Calculations on tricarbonyl(cycloheptatriene)molybdenum adsorbed on a full inhibitor layer of bis(dimethylamino)dimethylsilane (bound by SiMe2(NMe2)2 + H* → SiC4H12N* + C2H7N; 2.1 per nm²) on amorphous SiO2 with 4.1 OH per nm² (1.45 nm² cell, gas at 10 Pa) with transition-state theory on rev-vdW-DF2//r2SCAN+rVV10 (remark: not checked against measurements; one patch of a glass that a learned potential made; the slab has a lower form; with estimated vibrations) yield a log10 θ_mol,eq (fractional, non-reactive) at 250 °C of -7.4.